spinel MgRh2O4 by PBEsol → hole conductivity effective mass (directional harmonic mean) 2.830 m_e
YSc2In3N6 (C2/m, No. 12), +1.5% (010) biaxial strain, out-of-plane dimension fixed by PBE (remark: doubtful) → hole conductivity effective mass (directional harmonic mean) 0.575 m_e
ScAl3B2N6 (P1) by PBE (remark: doubtful: it includes the strain energy of another functional's geometry) → enthalpy of formation -1.23 eV atom⁻¹
Ba2TiSnO6 (P4/mmm, No. 123) by LDA (VWN) (remark: doubtful) → hole conductivity effective mass (directional harmonic mean) 1.127 m_e
MgGaB2C2 (Pmm2, No. 25) by revTPSS → cell volume per atom 10.7 Å³ per atom
AuPdSn2 (P-3m1, No. 164) by PBE → ρ_calc 10.19 g/cc, mean nearest-neighbor separation 2.798 Å, length of lattice vector a 4.228 Å, length of lattice vector c 5.693 Å, ⟨d⟩ from the Pd site to its 8 NNs 2.798 Å
Mo2SSe3 (P3m1, No. 156) by GW (G₀W₀@PBE) → calculated bandgap energy 0.96 eV
HgZn2Te3 (P63mc, No. 186) by PBEsol → ρ_calc 6.583 g/cc, mean nearest-neighbor separation 2.661 Å, length of lattice vector a 4.378 Å, length of lattice vector c 21.71 Å, ⟨d⟩ from the Hg site to its 4 NNs 2.775 Å
Co3NiSi8 (R-3m, No. 166) by PET-OMat-S (machine-learned potential) → cell volume per atom 12.9 Å³ per atom
α-FeSO4 (Cmcm), no spin by PBE → relative energy vs. the run started from ferromagnetic order 1380 meV per Fe atom
Sr2OCl2 (Cmmm, No. 65) by LAK → CBM effective mass 0.60 m_e
MgCdZnO3 (P3m1, No. 156), -1% isotropic strain within the (0001) plane by PBE → hole conductivity effective mass (directional harmonic mean) 1.050 m_e
InGa2AlS6 (Cm, No. 8) by LDA (remark: doubtful: it includes the strain energy of another functional's geometry) → enthalpy of formation -0.76 eV atom⁻¹
Li2TaAsO6 (P4/m) by GW (G₀W₀@PBE) → calculated bandgap energy 2.27 eV
TiSiC2 (P3m1), +1% uniaxial strain along [0001], other dimensions held by HSE06 → calculated bandgap energy 1.68 eV
Sr3HfTiO7 (I4mm, No. 107) by r2SCAN → cell volume per atom 13.8 Å³ per atom